DFT results

formula	system	method	remark	result
SiO$_2$ on (001)-oriented Si	Si atom (bonded to 3 O at 1.63 to 1.65 Å and 1 B at 2.02 Å; bonded to the added B; 0.3 Å into the Si from the interface) at a Si dangling bond (backed by three Si, a model of the Pb1 centre) with B in place of the Si (charge -1; spin moment 1 μB; 1.0 Å into the Si from the interface) in a stack	PBEsol ΔSCF on HSE06 geometries	atoms' shifts narrowly missed their lab check; one small model of the interface; the frozen core made Si's shifts 12% too large in test molecules	initial-state part of the Si 2p shift (relative to the mean line inside the Si without the defect) 0.15 eV; final-state (screening) part of the Si 2p shift (relative to the mean line inside the Si without the defect) 1.13 eV
HfO2/SiO2 on Si0.75Ge0.25(001) strained to Si	Si atom (bonded to 1 H at 1.48 Å, 2 Si at 2.32 to 2.33 Å and 1 Ge at 2.38 Å; bonded to the added H; 1.6 Å into the Si0.75Ge0.25 from the Si0.75Ge0.25/SiO2 interface at the channel's upper face) at a Si vacancy with added 3 H (charge 0; spin moment 1 μB; 2.9 Å into the Si0.75Ge0.25 from the Si0.75Ge0.25/SiO2 interface at the channel's upper face) in a stack	PBEsol ΔSCF on HSE06 geometries	atoms' shifts narrowly missed their lab check; one small model of the interface; the alloy is an ordered stand-in; the frozen core made Si's shifts 12% too large in test molecules	initial-state part of the Si 2p shift (relative to the mean line inside the Si0.75Ge0.25 without the defect) -0.41 eV; final-state (screening) part of the Si 2p shift (relative to the mean line inside the Si0.75Ge0.25 without the defect) 0.25 eV